Calculations on C8H18N8O4S2 (P2_1/c) with r2SCAN+rVV10 shifted to the HSE06 gap yield a static index of refraction (electronic only) of 1.73, an optical dielectric constant of 3.01, a refractive index n (λ = 589 nm) of 1.77, a birefringence in the long-wavelength limit of 0.240, a Δn(589 nm) of 0.270 and an Abbe value of 27.

Calculations on Er2Na3S6Tb (C2/m) with r2SCAN shifted to the HSE06 gap yield a static index of refraction (electronic only) of 2.21, an optical dielectric constant of 4.89, a refractive index n (λ = 589 nm) of 2.31, a birefringence in the long-wavelength limit of 0.113, a Δn(589 nm) of 0.140 and an Abbe value of 16.

Calculations on AcAlO8P2 (C2/m) with r2SCAN shifted to the HSE06 gap yield a static index of refraction (electronic only) of 1.68, an optical dielectric constant of 2.81, a refractive index n (λ = 589 nm) of 1.69, a birefringence in the long-wavelength limit of 0.037, a Δn(589 nm) of 0.038 and an Abbe value of 80.

Calculations on C11H10Br2N4 (C2/c) with r2SCAN+rVV10 shifted to the HSE06 gap yield a static index of refraction (electronic only) of 1.82, an optical dielectric constant of 3.33, a refractive index n (λ = 589 nm) of 1.88, a birefringence in the long-wavelength limit of 0.344, a Δn(589 nm) of 0.392 and an Abbe value of 19.